formula & space group & functional & magnitude of m$_{s}$(Np) with SOC [Bohr magnetons] \\
\hline
NaAg$_{2}$Np$_{3}$S$_{8}$ & R3m, no. 160 & r2SCAN+rVV10 & 2.72 \\